rev-vdW-DF2//r²SCAN+rVV10 run on AlN(10-10) with full NH2 coverage of the surface Al sites and full H coverage of the surface N sites (one per site), reaction N-H* + AlBr3 → N-AlBr2* + HBr (first ligand exchange), lateral cell area of 0.93 nm² (remark: r2SCAN+rVV10 missed its lab check on barriers) finished: Ea, largest rise from a local minimum to a saddle point = 0.52 eV, reverse activation energy, taken as the largest rise from a minimum to a saddle point = 0.59 eV
rev-vdW-DF2//r²SCAN+rVV10 run on hydroxylated rutile SnO2(110), with 4.7 terminal OH and 4.7 bridging OH per nm², reaction O-Sn(iPr)(NMe2)2* + H2O → O-Sn(iPr)(NMe2)(OH)* + HNMe2 (co-reactant's ligand exchange; following O-H* + Sn(iPr)(NMe2)3 → O-Sn(iPr)(NMe2)2* + HNMe2; the grafted Sn is bonded to one O of the surface), 1.29 nm² cell (remark: r2SCAN+rVV10 missed its lab check on barriers; a lower path may exist; sensitive to the slab's thickness) finished: forward reaction barrier from the adsorbed state = 0.39 eV, apparent barrier referenced to separated reactants = -0.26 eV
HSE06-D3(BJ)//r²SCAN+rVV10 with a CCSD(T) cluster correction run on non-crystalline SiO2 with free OH at an areal density of 1.4 nm⁻², etch step (*O)3Si(OH) + HF(g) + H2O(g) → (*O)3SiF + H2O(g) + H2O(g) (HF replacing OH, with H2O as the proton's relay), initial coordination shell of the reacting Si: 4 O at 1.62, 1.63, 1.65 and 1.66 Å, scissile bond 1.62 Å, supercell area 1.45 nm² (remark: r2SCAN+rVV10 missed its lab check on barriers; one patch of a glass that a learned potential made; one site of one small amorphous model; the surface is metastable, as it has a lower form) finished: ΔE‡ relative to the adsorbed reactants = 0.81 eV, ΔE‡ measured from the separated reactants = -0.34 eV, reverse activation energy relative to the adsorbed products = 0.71 eV, overall activation barrier including desorption (largest uphill energy difference from any state to a later one) = 0.81 eV
rev-vdW-DF2//r²SCAN+rVV10 run on amorphous HfF4, ligand transfer F* + SnCl4 → Cl* + SnFCl3, which hands Cl to a top Hf atom (originally bonded to 6 F), 1.39 nm² cell (remark: r2SCAN+rVV10 missed its lab check on barriers; a higher saddle may lie on the way; a lower path may exist; one site of one small amorphous model) finished: intrinsic barrier from the adsorbed state = 0.33 eV, energy of the TS referenced to the separated reactants = -0.20 eV, reverse activation energy from the adsorbed products = -0.01 eV, maximum energy climb along the path through desorption, from any state to a later one = 1.08 eV
rev-vdW-DF2//r²SCAN+rVV10 run on Ge(111) with a monolayer of H (one on each outermost Ge atom), etch step (*Ge)2GeF2 → the surface without it + GeF2(g) (GeF2 leaving; once the site has reacted with 1 HF), 1.25 nm² slab model (remark: r2SCAN+rVV10 missed its lab check on barriers; the products lie above the transition state; the saddle covers only part of the step; the saddle may be that of another motion) finished: activation energy = 0.91 eV, overall activation barrier including desorption (largest uphill energy difference from any state to a later one) = 1.44 eV
HSE06-D3(BJ)//r²SCAN+rVV10 with a ωB97M-V cluster correction run on 4H-SiC(000-1) with a single hydrogen atom chemisorbed on each first-layer C atom, etch step (*Si)3CH + HCl(g) → (*Si)3CCl + H2(g) (HCl replacing H), 0.98 nm² slab model (remark: r2SCAN+rVV10 missed its lab check on barriers; on the hexagonally stacked one of this polytype's two terraces) finished: ΔE‡ relative to the adsorbed reactants = 4.02 eV, ΔE‡ measured from the separated reactants = 3.82 eV, reverse activation energy relative to the adsorbed products = 3.20 eV, overall activation barrier including desorption (largest uphill energy difference from any state to a later one) = 4.02 eV
PBE0-D3(BJ) on r²SCAN+rVV10 geometries run on amorphous Si2N2O, reaction Si-N + HCl → Si-Cl + H-N of one molecule with one Si-N bond, at the bond with the lowest transition state found (remark: barely checked against measurements; a learned potential made the glass; probably about 0.2 eV too low, to judge by coupled cluster on molecules; the molecule may have easier ways to react; the attacked bond doesn't fully break) finished: Ea (from the molecule's lowest state next to the bond) = 0.15 eV
RPBE//r²SCAN+rVV10 run on amorphous Ta2O5 with a surface OH concentration of 4.7 per nm², reaction O-H* + O-TiCl3* → (O)2TiCl2* + HCl (later ligand exchange; following O-H* + TiCl4 → O-TiCl3* + HCl; the grafted Ti is bonded to two O and one OH of the surface), lateral cell area of 1.27 nm² (remark: r2SCAN+rVV10 missed its lab check on barriers; may be largely strain; one patch of a glass that a learned potential made) finished: activation energy = 0.42 eV, reverse activation energy from the adsorbed products = 0.62 eV
r²SCAN+rVV10 run on clean (111) surface of Al, reaction AlMe2* → AlMe* + Me* (further dissociation; following AlMe3 → AlMe2* + Me*; the grafted Al is bonded to two Al of the surface), lateral cell area of 1.10 nm² (remark: not checked against measurements) finished: activation energy = 0.29 eV, ΔE‡_rev = 0.12 eV
ωB97M-V//r²SCAN+rVV10 run on amorphous Al2O3 (7.2 OH/nm²), etch step *Al + *OH + HI(g) → *Al-I + H2O(g) (HI turning OH into H2O), A = 1.11 nm² per surface cell (remark: not checked against measurements; a higher saddle may lie on the way; a lower path may exist; one patch of a glass that a learned potential made; other bonds change too; the saddle covers only a later part of the step; the surface is metastable, as it has a lower form) finished: reaction barrier with respect to the path's starting point = 0.03 eV, energy of the TS referenced to the separated reactants = -0.67 eV
RPBE//r²SCAN+rVV10 run on Si(110), with one H on each top Si atom, etch step H2O2(g) → H2O (near the surface, with no covalent bond to it) + O (on the site's own Si and its neighbour H), with the surface's Si-H (the named bond) parted (the first reaction of H2O2 near the Si-H end group's bond of (*Si)(*SiH)2SiH), 1.25 nm² cell (remark: r2SCAN+rVV10 missed its lab check on barriers; another bond may react more easily) finished: ΔE‡ relative to the adsorbed reactants = 0.82 eV, ΔE‡ measured from the separated reactants = 0.90 eV, backward activation energy Ea,b = 4.72 eV, overall reaction barrier, taken as the greatest climb from any state to one after it = 0.90 eV
HSE06-D3(BJ)//r²SCAN+rVV10 run on fluorinated (-111) facet of m-ZrO2 carrying 18.0 F per square nanometre, ligand transfer F* + BBr3 → Br* + BFBr2, which hands Br to a top Zr atom (originally bonded to 5 F and 3 O), A = 1.33 nm² per surface cell (remark: r2SCAN+rVV10 missed its lab check on barriers; a higher saddle may lie on the way; the starting site has a lower form; the surface is metastable, as it has a lower form) finished: intrinsic barrier from the adsorbed state = 0.48 eV, energy of the TS referenced to the separated reactants = -0.15 eV, reverse barrier from an intermediate = 0.26 eV